DFT results

tetragonal Mg3P2 [P-4m2, tetragonal] | HSE06 | magnetic moment per atom: 0.00 Bohr magnetons per atom
trigonal Mn2CaAs2 [P-3m1, trigonal] | r2SCAN | formation energy: -0.92 eV/atom